- MoSc5N6 [C2/m, no. 12]: r2SCAN volume 11 Å³ per atom
- film of Sr on Si(001): r2SCAN interface energy -0.511 J/m²
- BaZrO3/BaSnO3 heterojunction, pseudomorphic on BaSnO3(001): a dielectric-dependent hybrid + SOC hole barrier from the first layer into the second 0.110 eV, calculated first layer's gap 5.26 eV, calculated second layer's gap 3.03 eV
- BP(110) on GdScO3(001), coincidence cell 2: r2SCAN+rVV10 work of separation 2.33 J/m², shortest distance across 1.44 Å, interface dipole 3.67 eV